Computed values

Compound  Symmetry  Theory  Unscreened intraband plasma energy [eV]  Minimum unscreened plasma energy over polarizations [eV]  Lowest plasmon energy [eV]  LSPR quality factor −ε′/ε″ (λ = 633 nm)  Solar absorptance of an opaque sample [%]  Visible light transmission (VLT) through a 10 nm film [%]
trigonal In₆PdSr₂  P-3m1  r²SCAN  4.82  4.57  11.10  1.1  29  33